At the HSE06 level, NiSn2 (I4/mcm) shows an electronic density of states near the Fermi level (within about 0.2 eV) of 0.332 states/eV per atom. At the GGA-PBEsol level, magnesium palladium phosphide (MgPd5P) (P4/mmm) shows an electronic density of states near the Fermi level (within about 0.2 eV) of 0.348 states/eV per atom. At the LDA (VWN) level, Ca3Sc2Os (P4/mmm) shows an electronic density of states near the Fermi level (within about 0.2 eV) of 0.893 states/eV per atom. At the r²SCAN level, La2PdCuZn4 intermetallic (Amm2) shows an electronic density of states near the Fermi level (within about 0.2 eV) of 0.414 states/eV per atom. At the LDA level, ZrSeTe (P-3m1) shows an electronic density of states near the Fermi level (within about 0.2 eV) of 0.304 states/eV per atom. According to GGA-PBEsol, NbRu7 intermetallic (Fmm2) has an electronic density of states near the Fermi level (within about 0.2 eV) of 0.864 states/eV per atom, an isotropic shear modulus μ (Hill approximation) of 181.3 GPa, an aggregate Young's modulus Y (VRH) of 457.5 GPa, a ν_H of 0.262, a longitudinal acoustic velocity (polycrystalline average) of 6.827 km s⁻¹ and a v_t (polycrystal) of 3.877 km s⁻¹. According to OFR2, CsCl-type RhIn (Pm-3m) has an electronic density of states near the Fermi level (within about 0.2 eV) of 0.616 states/eV per atom and a ⟨v_F⟩ of 3.987 10⁵ m/s. According to OFR2, WPt2 intermetallic (Immm) (biaxially strained by +1% in the (001) plane) has an electronic density of states near the Fermi level (within about 0.2 eV) of 0.563 states/eV per atom, a ⟨v_F⟩ of 5.545 10⁵ m/s, a total energy per atom referenced to zero strain of 5.683 meV atom⁻¹ and an average in-plane normal stress (+ tensile, − compressive) of 5.984 GPa. At the HSE12s level, NbMn4Pb intermetallic (F-43m) shows an electronic density of states near the Fermi level (within about 0.2 eV) of 0.475 states/eV per atom, a spin polarization P close to the Fermi level of -6.14 %, an isotropic shear modulus μ (Hill approximation) of 30.31 GPa, an aggregate Young's modulus Y (VRH) of 77.76 GPa, a C11 of 85.47 GPa and a C12 of 46.72 GPa. According to r²SCAN, Ta5Au intermetallic (Cmmm) has an electronic density of states near the Fermi level (within about 0.2 eV) of 0.829 states/eV per atom. According to HSE06, W2VSi2Ge (Cmmm) (using the Ti2VSi2Ge cell parameters) has an electronic density of states near the Fermi level (within about 0.2 eV) of 0.501 states/eV per atom. At the TASK level, Y3Ru2Ni intermetallic (P4/mmm) (biaxially strained by +2% in the (110) plane) shows an electronic density of states near the Fermi level (within about 0.2 eV) of 0.403 states/eV per atom. According to LDA, AgAlTe2 (silver aluminum telluride) (Pmn21) (biaxially strained by +1.6% in the (100) plane) has an electronic density of states near the Fermi level (within about 0.2 eV) of 0.027 states/eV per atom, a total energy per atom referenced to zero strain of 3.558 meV atom⁻¹ and an average in-plane normal stress (+ tensile, − compressive) of 1.211 GPa. According to HSE06, HfZr3CN2 (Imm2) (using the HfNb3CN2 cell parameters) has an electronic density of states near the Fermi level (within about 0.2 eV) of 0.492 states/eV per atom. According to optPBE-vdW, V2AlC MAX phase (P63/mmc) has an electronic density of states near the Fermi level (within about 0.2 eV) of 0.594 states/eV per atom. According to BLYP, CaPtAu2 intermetallic (P4/mmm) has an electronic density of states near the Fermi level (within about 0.2 eV) of 0.257 states/eV per atom, a ⟨v_F⟩ of 7.740 10⁵ m/s, a direction-averaged Drude plasma frequency of 5.236 eV, a free-carrier plasma energy in the ab plane of 5.529 eV, an intraband plasma energy for polarisation parallel to the c axis of 4.595 eV and a ρ × λ (directional average) of 19.18 10⁻¹⁶ Ω m². At the r2SCAN+D3(BJ)-ATM level, titanium aluminum nitride (Ti6Al2N) (P-3m1) shows an electronic density of states near the Fermi level (within about 0.2 eV) of 0.946 states/eV per atom. At the HSE06 level, orthorhombic NiGe (Pnma) (-1% uniaxial strain along [001]) shows an electronic density of states near the Fermi level (within about 0.2 eV) of 0.191 states/eV per atom, a total energy per atom referenced to zero strain of 0.509 meV atom⁻¹ and a σ_uniaxial (tensile > 0) of -1.226 GPa. At the HSE06 level, IrPtNiAl3 intermetallic (P4mm) shows an electronic density of states near the Fermi level (within about 0.2 eV) of 0.209 states/eV per atom. According to MS1, IrPtAl2 intermetallic (Fm-3m) has an electronic density of states near the Fermi level (within about 0.2 eV) of 0.591 states/eV per atom and a ⟨v_F⟩ of 5.143 10⁵ m/s. At the WC level, rock-salt indium monotelluride (biaxially strained by +2.4% in the (111) plane) shows an electronic density of states near the Fermi level (within about 0.2 eV) of 0.506 states/eV per atom and a ⟨v_F⟩ of 9.164 10⁵ m/s. At the r²SCAN level, tantalum titanium vanadium silicide (Ta2TiVSi4) (Pmm2) shows an electronic density of states near the Fermi level (within about 0.2 eV) of 0.428 states/eV per atom. At the rMGGAC level, Pt2Al3 intermetallic (I4/mmm) (using the Co2Al3 cell parameters) shows an electronic density of states near the Fermi level (within about 0.2 eV) of 0.187 states/eV per atom. According to rev-vdW-DF2, Pt2Pd2Hg intermetallic (Immm) has an electronic density of states near the Fermi level (within about 0.2 eV) of 1.198 states/eV per atom.